Computed values

* YZrIrO6 (P-1): r2SCAN meta-GGA density ρ 6.82 g/cm3, energy above the convex hull of competing phases 83 meV atom⁻¹, cohesive energy 6.36 eV per atom, electronic density of states at the Fermi level N(EF) 0.17 per eV per atom